formula  symmetry  case  functional  remark  mean number of phonons emitted (Huang–Rhys factor) on relaxing in charge state +3 from the charge +2 geometry  effective phonon energy ħΩ in charge state +3, along the +3/+2 configuration coordinate [meV]  effective phonon energy ħΩ in charge state +2, along the +3/+2 configuration coordinate [meV]
quartz (silicon(IV) oxide)  P3$_{2}$21, #154  F$_{O}$-V$_{O}$ pair, net spin moment: 0 μB for charge +3, 1 μB for charge +2, metastable defect configuration for charge +2  DFT (r2SCAN)  one charge is never the lowest (negative U); the pair isn't bound at some charges; an unsure charge correction; one vibration describes it poorly; such values missed their lab check  59  32  20